- K12Ti12PoS29 in No. 1: r2SCANh magnetic moment per atom 0.00 μ_B/atom